Computed values

transition-state theory on rev-vdW-DF2//r2SCAN+rVV10 gives the reaction SiHCl3(g) → SiCl3* + H* (dissociative adsorption) at two bonded surface atoms (bare Si and bare Si) on H-covered Si(110) surface, apart from the reacting sites (1.25 nm² cell) (remark: r2SCAN+rVV10 missed its lab check on barriers) a log10 of the reaction rate per free site in s⁻¹ from the gas at 1 Torr and 400 °C of -1.1, a log10 of the reaction rate per free site in s⁻¹ from the gas at 1 Torr and 600 °C of -0.5, a log10 of the reaction rate per free site in s⁻¹ from the gas at 1 Torr and 800 °C of -0.1, a log10 of the reaction rate per free site in s⁻¹ from the gas at 1 Torr and 1000 °C of 0.2, a log10 k (s⁻¹) for barrier crossing from the adsorbed state, 400 °C of 7.4 and a log10 k (s⁻¹) for barrier crossing from the adsorbed state, 600 °C of 8.4.

transition-state theory on r2SCAN+rVV10 gives the reaction SiH3Cl(g) → SiH2Cl* + H* (dissociative adsorption; SiH2Cl goes to the Ge atom and H to the Si atom) at the two atoms of one dimer (bare Si and bare Ge) on clean Si(001)-(2×1) surface (2.36 nm² cell) (remark: this method missed its lab check on barriers) a log10 of the reaction rate per free site in s⁻¹ from the gas at 1 Torr and 400 °C of 3.1, a log10 of the reaction rate per free site in s⁻¹ from the gas at 1 Torr and 600 °C of 2.8, a log10 of the reaction rate per free site in s⁻¹ from the gas at 1 Torr and 800 °C of 2.7, a log10 of the reaction rate per free site in s⁻¹ from the gas at 1 Torr and 1000 °C of 2.6, a log10 k (s⁻¹) for barrier crossing from the adsorbed state, 400 °C of 10.5 and a log10 k (s⁻¹) for barrier crossing from the adsorbed state, 600 °C of 10.9.

transition-state theory on HSE06-D3(BJ)//r2SCAN+rVV10 gives the etch step ClF3(g) → ClF2 (near the surface, with no covalent bond to it) + F (on 1 S), where the ClF2 is held as an anion (ClF3 breaking its Cl-F bond) on monolayer MoS2 (1.40 nm² cell) (remark: not checked against measurements) a log10 of the reaction rate per free site (s⁻¹) from the gas at 1 Torr and 25 °C of -5.8, a log10 of the reaction rate per free site (s⁻¹) from the gas at 1 Torr and 250 °C of -2.4, a log10 of the reaction rate per free site (s⁻¹) from the gas at 1 Torr and 600 °C of -0.3, a log10 k (k in s⁻¹) at 25 °C, starting from the adsorbed state of 0.3, a log10 k (k in s⁻¹) at 250 °C, starting from the adsorbed state of 5.6 and a log10 k (k in s⁻¹) at 600 °C, starting from the adsorbed state of 8.4.

transition-state theory on rev-vdW-DF2//r2SCAN+rVV10 gives the reaction AsCl3(g) → AsCl2* + Cl* (dissociative adsorption) at two bonded surface atoms (bare Ge and bare Ge) on H-covered Ge(110) surface, apart from the reacting sites (1.36 nm² cell) (remark: r2SCAN+rVV10 missed its lab check on barriers) a log10 of the reaction rate per free site in s⁻¹ from the gas at 1 Torr and 300 °C of 4.2, a log10 of the reaction rate per free site in s⁻¹ from the gas at 1 Torr and 400 °C of 3.8, a log10 of the reaction rate per free site in s⁻¹ from the gas at 1 Torr and 500 °C of 3.5, a log10 k (s⁻¹) for barrier crossing from the adsorbed state, 300 °C of 11.9, a log10 k (s⁻¹) for barrier crossing from the adsorbed state, 400 °C of 11.9 and a log10 k (s⁻¹) for barrier crossing from the adsorbed state, 500 °C of 12.0.

transition-state theory on rev-vdW-DF2//r2SCAN+rVV10 gives the etch step CCl4(g) → CCl (on 1 Ir) + Cl (on 1 Ir) + 2 Cl (each on 3 Ir) (CCl4 breaking its C-Cl bond) on bare Ir(111) surface (1.02 nm² cell) (remark: not checked against measurements; a structure isn't fully relaxed) a log10 of the reaction rate per free site (s⁻¹) from the gas at 1 Torr and 600 °C of 4.0, a log10 k (k in s⁻¹) at 25 °C, starting from the adsorbed state of 10.3, a log10 k (k in s⁻¹) at 250 °C, starting from the adsorbed state of 11.5 and a log10 k (k in s⁻¹) at 600 °C, starting from the adsorbed state of 12.1.

transition-state theory on HSE06-D3(BJ)//r2SCAN+rVV10 gives the etch step (*O)2SiF2 + H(g) → (*O)SiHF2 + *O• (H• breaking the Si-O back bond, from the Si side; once the site has reacted with 1 HF) on α-cristobalite SiO2(101) with 4.9 F atoms per nm² (1.63 nm² cell) (remark: this method missed its lab check on barriers; semilocal DFT tends to lower or remove radicals' barriers) a log10 of the reaction rate per free site (s⁻¹) from the gas at 1 Torr and 25 °C of -39.9, a log10 of the reaction rate per free site (s⁻¹) from the gas at 1 Torr and 250 °C of -20.6 and a log10 of the reaction rate per free site (s⁻¹) from the gas at 1 Torr and 600 °C of -10.4.

transition-state theory on rev-vdW-DF2//r2SCAN+rVV10 gives the etch step CHF3(g) → CHF2 (on 1 Si) + F (on 1 Si) (CHF3 breaking its C-F bond) on clean (010) facet of NiSi (space group No. 62, Pnma setting, b shortest) (1.13 nm² cell) (remark: not checked against measurements; a structure isn't fully relaxed; the surface is metastable, as it has a lower form) a log10 of the reaction rate per free site (s⁻¹) from the gas at 1 Torr and 25 °C of -7.6, a log10 of the reaction rate per free site (s⁻¹) from the gas at 1 Torr and 250 °C of -3.3, a log10 of the reaction rate per free site (s⁻¹) from the gas at 1 Torr and 600 °C of -0.8, a log10 k (k in s⁻¹) at 25 °C, starting from the adsorbed state of 0.4 and a log10 k (k in s⁻¹) at 250 °C, starting from the adsorbed state of 5.4.

transition-state theory on ωB97M-V//r2SCAN+rVV10 gives the reaction O-MoCl4* + H2O → O-MoCl3(OH)* + HCl (co-reactant's ligand exchange; following O-H* + MoCl5 → O-MoCl4* + HCl; the grafted Mo is bonded to two O of the surface) on hydroxylated monoclinic HfO2(-111) surface with terminal and bridging OH densities of 2.3 and 2.3 nm⁻², respectively (1.31 nm² cell) (remark: r2SCAN+rVV10 missed its lab check on barriers; a higher saddle may lie on the way; the barrier may be largely the molecule's release from another site) a log10 of the reaction rate per free site in s⁻¹ from the gas at 1 Torr and 300 °C of -5.2, a log10 of the reaction rate per free site in s⁻¹ from the gas at 1 Torr and 400 °C of -4.1, a log10 k (s⁻¹) for barrier crossing from the adsorbed state, 100 °C of -14.8, a log10 k (s⁻¹) for barrier crossing from the adsorbed state, 200 °C of -8.9, a log10 k (s⁻¹) for barrier crossing from the adsorbed state, 300 °C of -5.1 and a log10 k (s⁻¹) for barrier crossing from the adsorbed state, 400 °C of -2.4.

transition-state theory on rev-vdW-DF2//r2SCAN+rVV10 predicts that the reaction SiH4(g) → SiH3* + H* (dissociative adsorption; SiH3 goes to the P atom and H to the Si atom) at the two atoms of one dimer (bare Si and bare P) on clean Si(001)-(2×1) surface (2.36 nm² cell) (remark: r2SCAN+rVV10 missed its lab check on barriers) has a log10 of the reaction rate per free site in s⁻¹ from the gas at 1 Torr and 400 °C of 1.4, a log10 of the reaction rate per free site in s⁻¹ from the gas at 1 Torr and 600 °C of 1.8, a log10 of the reaction rate per free site in s⁻¹ from the gas at 1 Torr and 800 °C of 2.1 and a log10 of the reaction rate per free site in s⁻¹ from the gas at 1 Torr and 1000 °C of 2.3.

transition-state theory on HSE06-D3(BJ)//r2SCAN+rVV10 gives the etch step *TiF2 + HCl(g) → *TiF2-Cl + H (on 1 O) (HCl splitting its H-Cl bond) on fluorinated rutile TiO2(110), with 5.2 terminal F and 5.2 bridging F per nm² (at a site where one Ti atom starts bonded to O at 1.86, O at 1.90, O at 1.90, O at 2.02, F at 1.97, F at 1.97 Å, 1.15 nm² cell) (remark: not checked against measurements; a lower path may exist; a surface atom is also pulled from its site; sensitive to the slab's thickness; the surface is metastable, as it has a lower form) a log10 of the reaction rate per free site (s⁻¹) from the gas at 1 Torr and 25 °C of -18.8, a log10 of the reaction rate per free site (s⁻¹) from the gas at 1 Torr and 250 °C of -9.9, a log10 of the reaction rate per free site (s⁻¹) from the gas at 1 Torr and 600 °C of -5.1, a log10 k (k in s⁻¹) at 25 °C, starting from the adsorbed state of -13.6 and a log10 k (k in s⁻¹) at 250 °C, starting from the adsorbed state of -3.2.

transition-state theory on r2SCAN+rVV10 predicts that the reaction Ga(CH3)3(g) → Ga(CH3)2* + CH3* (dissociative adsorption; Ga(CH3)2 goes to the P atom and CH3 to the In atom) at two bonded surface atoms (bare In and bare P) on clean (110) InP (1.47 nm² cell) (remark: this method missed its lab check on barriers) has a log10 of the reaction rate per free site (s⁻¹) from the gas phase at 1 Torr and 700 °C of 4.2, a log10 k for the surface reaction of the adsorbed reactant (k in s⁻¹, 400 °C) of 9.5, a log10 k for the surface reaction of the adsorbed reactant (k in s⁻¹, 550 °C) of 10.0 and a log10 k for the surface reaction of the adsorbed reactant (k in s⁻¹, 700 °C) of 10.3.

transition-state theory on ωB97M-V//r2SCAN+rVV10 gives the ligand transfer Cl* + Al(CH3)3 → CH3* + AlCl(CH3)2, which hands CH3 to a top Zn atom (originally bonded to 4 Cl) on δ-ZnCl2(100) (1.82 nm² cell) (remark: r2SCAN+rVV10 missed its lab check on barriers; the products lie above the transition state) a log10 of the reaction rate per free site (s⁻¹) from the gas at 1 Torr and 150 °C of -0.3, a log10 of the reaction rate per free site (s⁻¹) from the gas at 1 Torr and 250 °C of -0.3, a log10 of the reaction rate per free site (s⁻¹) from the gas at 1 Torr and 350 °C of -0.4, a log10 k (k in s⁻¹) at 150 °C, starting from the adsorbed state of 6.2, a log10 k (k in s⁻¹) at 250 °C, starting from the adsorbed state of 7.1 and a log10 k (k in s⁻¹) at 350 °C, starting from the adsorbed state of 7.8.

transition-state theory on rev-vdW-DF2//r2SCAN+rVV10 gives the etch step NF3(g) → F (on 1 Ti) + NF2 (on 1 Ti), where the NF2 is held only through its F, with no bond from its N to the surface (NF3 breaking its N-F bond) on bare tetragonal SrTiO3(001), TiO2-ended (1.21 nm² cell) (remark: not checked against measurements; its electronic state is in doubt) a log10 of the reaction rate per free site (s⁻¹) from the gas at 1 Torr and 25 °C of 3.6, a log10 of the reaction rate per free site (s⁻¹) from the gas at 1 Torr and 250 °C of 3.2, a log10 of the reaction rate per free site (s⁻¹) from the gas at 1 Torr and 600 °C of 3.2, a log10 k (k in s⁻¹) at 25 °C, starting from the adsorbed state of 9.9, a log10 k (k in s⁻¹) at 250 °C, starting from the adsorbed state of 11.4 and a log10 k (k in s⁻¹) at 600 °C, starting from the adsorbed state of 12.3.

transition-state theory on HSE06-D3(BJ)//r2SCAN+rVV10 predicts that the etch step (*N)2SiF2 + CH3F(g) → (*N)SiF3 + *N(CH3) (CH3F breaking the Si-N back bond; once the site has reacted with 1 HF) on amorphous Si3N4 with F and NH surface densities of 4.3 and 4.3 nm⁻², respectively (at the Si that starts bonded to F at 1.58, F at 1.58, N at 1.72 and N at 1.74 Å, whose 1.72 Å bond breaks, 1.16 nm² cell) (remark: r2SCAN+rVV10 missed its lab check on barriers; its edge-sharing tetrahedra may be unusually reactive; one patch of a glass that a learned potential made; one site of one small amorphous model; the surface is metastable, as it has a lower form) has a log10 of the reaction rate per free site in s⁻¹ from the gas phase at 1 Torr and 25 °C of -43.8, a log10 of the reaction rate per free site in s⁻¹ from the gas phase at 1 Torr and 250 °C of -24.1, a log10 of the reaction rate per free site in s⁻¹ from the gas phase at 1 Torr and 600 °C of -13.4, a log₁₀ of the surface reaction rate constant k (s⁻¹) from the adsorbed state at 25 °C of -39.8, a log₁₀ of the surface reaction rate constant k (s⁻¹) from the adsorbed state at 250 °C of -18.0 and a log₁₀ of the surface reaction rate constant k (s⁻¹) from the adsorbed state at 600 °C of -6.4.

transition-state theory on HSE06-D3(BJ)//r2SCAN+rVV10 with a CCSD(T) cluster correction gives the reaction SiH3(g) + H* → SiH4(g) (abstraction by a radical) at a surface C atom on 4H-SiC(000-1) with an adlayer of H (0.98 nm² cell) (remark: r2SCAN+rVV10 missed its lab check on barriers) a log10 of the reaction rate per free site (s⁻¹) from the gas phase at 1 Torr and 1100 °C of 3.1, a log10 of the reaction rate per free site (s⁻¹) from the gas phase at 1 Torr and 1350 °C of 3.5 and a log10 of the reaction rate per free site (s⁻¹) from the gas phase at 1 Torr and 1600 °C of 3.7.

transition-state theory on RPBE//r2SCAN+rVV10 gives the ligand transfer F* + HCl → Cl* + HF, which hands Cl to a top Li atom (originally bonded to 5 F) on (100) LiF surface (1.18 nm² cell) (remark: r2SCAN+rVV10 missed its lab check on barriers; a lower path may exist) a log10 of the reaction rate per free site (s⁻¹) from the gas at 1 Torr and 150 °C of -5.5, a log10 of the reaction rate per free site (s⁻¹) from the gas at 1 Torr and 250 °C of -3.9 and a log10 of the reaction rate per free site (s⁻¹) from the gas at 1 Torr and 350 °C of -2.8.